Simulation summary

Task: estimate the r2SCAN+rVV10 with HSE06 band edges result for cubic La₂Hf₂O₇(110) grown on fluorite CaF₂(110).
Answer: valence band step from the substrate to the film 2.35 eV and conduction band step from the substrate to the film -1.24 eV

Q: What does DFT (r2SCAN) give for crystalline TaW/a-Al₂O₃ (remark: a learned potential made the glass; this method failed its lab check)?
A: The effective metal work function is 4.037 eV.

Task: estimate the r2SCAN with HSE06 band edges result for largely disordered RuSr/a-ZrO₂, interfacial oxygen 2 nm⁻² (remark: a learned potential made the glass; doubtful).
Answer: φBp 4.40 eV

Task: estimate the r2SCAN+rVV10 result for rock-salt NdTe(100) on top of rhombohedral B₆P(10-11).
Answer: minimum interfacial distance 2.75 Å and dipole-induced potential shift at the interface -1.75 eV

Task: estimate the hybrid DFT (HSE06) result for O interstitial at the PtSi(001)/Si(001) interface (0.84×10¹⁴ atoms/cm²) (remark: another sort of site lies lower; an idealized interface; the same calculation in r2SCAN failed its lab check).
Answer: n-type Schottky barrier ΦBn 1.05 eV and Schottky barrier height for holes 0.10 eV

Q: What does DFT (r2SCAN) give for RhSr/a-ZrO₂ (remark: a learned potential made the glass)?
A: The metal work function after separation from the dielectric is 2.536 eV and the work of separation with slabs frozen at the interface geometry is 2.322 J m-2.

Task: estimate the r2SCAN+rVV10 result for hexagonal Ta₂GaC(0001) on top of monoclinic As₂Te₃(100).
Answer: minimum interfacial distance 2.52 Å and dipole-induced potential shift at the interface 0.54 eV

Task: estimate the HSE06 with spin–orbit coupling result for the In₀.₈₁₂₅Al₀.₁₈₇₅As₀.₆₂₅Sb₀.₃₇₅/AlGaSb (Al content 18.75%) heterojunction on InAs(001).
Answer: conduction band step from the first layer to the second layer 0.641 eV, valence band step from the second layer to the first layer -0.232 eV, theoretical energy gap of the first layer 0.401 eV and theoretical energy gap of the second layer 0.810 eV

Q: What does r2SCAN+rVV10 give for monoclinic Y₂MoO₆(010) on top of rhombohedral Ga₂O₃(01-12)?
A: The ideal work of separation (W_sep) is 2.16 J m-2, the minimum interfacial distance is 1.83 Å and the dipole-induced potential shift at the interface is 0.41 eV.

Task: estimate the r2SCAN+rVV10 with HSE06 band edges result for cubic GaN(110) grown on rhombohedral RbSmSe₂(10-14) (remark: 4f levels left out).
Answer: valence band step from the substrate to the film -0.21 eV and conduction band step from the substrate to the film 0.28 eV

Task: estimate the r2SCAN+rVV10 result for cubic Gd₃Ga₅O₁₂(110) on top of tetragonal Ba₂ZnN₂(110).
Answer: ideal work of separation (W_sep) 1.69 J m-2, minimum interfacial distance 1.95 Å and dipole-induced potential shift at the interface 0.81 eV

Task: estimate the DFT (r2SCAN) result for an a-Y₀.₆Dy₀.₄O₁.₂₉N₀.₁₄/GaN stack (remark: a learned potential made the glass).
Answer: dielectric film density 6.082 g cm⁻³ and ion-clamped dielectric constant of the insulator 4.001

Q: What does r2SCAN+rVV10 give for I4/mmm In(110) on I-42d MgGeAs2(110)?
A: The minimum interfacial distance is 2.62 Å and the dipole-induced potential shift at the interface is -0.44 eV.

Q: What does DFT (r2SCAN) give for Pt₂Ga₃ on an InAlAs₂(001) substrate?
A: The interfacial energy γ is 0.88 J m-2.

Task: estimate the r2SCAN+rVV10 with HSE06 band edges result for orthorhombic Sr₂SnS₄(100) grown on cubic ZnS(110).
Answer: valence band step from the substrate to the film -0.46 eV and conduction band step from the substrate to the film -0.28 eV

Task: estimate the r2SCAN+rVV10 result for a film of Pb(111) on rhenium diboride-type ReB₂(11−20).
Answer: separation work 2.12 J m-2, interfacial work of adhesion (bounded above by 2γ of the metal) 0.93 J m-2, angle of contact 0 deg and equilibrium interface separation deq 2.27 Å

Q: What does r2SCAN+rVV10 give for cubic GaSb(111)A on top of trigonal Mg₄Ta₂O₉(0001)?
A: The ideal work of separation (W_sep) is 0.72 J m-2, the minimum interfacial distance is 2.16 Å and the dipole-induced potential shift at the interface is 1.61 eV.

Task: estimate the DFT (r2SCAN) result for TiB₂ on a ZnO(10-10) substrate.
Answer: interfacial energy γ 0.87 J m-2

Task: estimate the r2SCAN+rVV10 result for orthorhombic Co₂Si(100) on top of tetragonal ZrO₂(001).
Answer: minimum interfacial distance 1.84 Å and dipole-induced potential shift at the interface -0.41 eV

Q: What does r2SCAN with HSE06 band edges give for CoGa on GaN(000-1) (remark: this method failed its lab check)?
A: The φBn is 0.86 eV and the φBp is 2.29 eV.

Task: estimate the r2SCAN with HSE06 band edges result for Hf₃Ru/a-ZrO₂ (remark: a learned potential made the glass; doubtful).
Answer: φBp 4.232 eV

Task: estimate the r2SCAN+rVV10 result for TiSi₂(010) (Fddd) on top of rhombohedral ZnGeO₃(0001).
Answer: minimum interfacial distance 1.92 Å and dipole-induced potential shift at the interface 1.20 eV

Task: estimate the r2SCAN+rVV10 result for Fm-3m Ca(111) on Pmn21 Cu2CdSiSe4(010).
Answer: minimum interfacial distance 2.76 Å and dipole-induced potential shift at the interface -1.35 eV

Q: What does r2SCAN+rVV10 with HSE06 band edges give for the 2D heterostructure Mo₀.₇₅W₀.₂₅Te₂/WTeSe (remark: this method failed a lab check: barrier for holes)?
A: The valence band step from the top layer to the bottom layer is -0.357 eV.

Q: What does r2SCAN+rVV10 give for hexagonal Ta₂GaC(0001) on top of rhombohedral RbNdS₂(0001) (remark: this method failed a lab check: work of separation)?
A: The ideal work of separation (W_sep) is 0.46 J m-2.

Q: What does r2SCAN with HSE06 band edges give for RuGa on a GaAs(110) substrate (remark: this method failed its lab check)?
A: The φBn is 0.84 eV and the φBp is 0.38 eV.

Task: estimate the r2SCAN+rVV10 with HSE06 band edges result for the ZrSiS/monolayer GaS contact (remark: this method failed a lab check: a barrier's change between two contacts, against spectra).
Answer: φBn 1.264 eV and φBp 2.01 eV

Task: estimate the r2SCAN+rVV10 with HSE06 band edges result for trigonal Mg₃Nb₆O₁₁(01-12) grown on tetragonal Cu₂HgSiTe₄(001).
Answer: valence band step from the substrate to the film -0.04 eV and conduction band step from the substrate to the film 0.44 eV

Task: estimate the r2SCAN+rVV10 result for cubic Ir(111) on top of InSe(0001) (P-6m2) (remark: this method failed a lab check: work of separation).
Answer: ideal work of separation (W_sep) 0.85 J m-2

Task: estimate the r2SCAN with HSE06 band edges result for ErZn₁₂ on a Cd₂SeTe(001) substrate (remark: this method failed its lab check; 4f levels left out).
Answer: φBn -0.04 eV and φBp 1.14 eV

Task: estimate the r2SCAN+rVV10 result for tetragonal TiAl₃(112) on top of rhombohedral Ga₂O₃(01-12).
Answer: minimum interfacial distance 1.87 Å and dipole-induced potential shift at the interface -0.01 eV

Q: What does r2SCAN+rVV10 give for R-3m KPrS2(10-14) on Pnma LaYO3(001)?
A: The ideal work of separation (W_sep) is 0.81 J m-2, the minimum interfacial distance is 2.27 Å and the dipole-induced potential shift at the interface is -0.37 eV.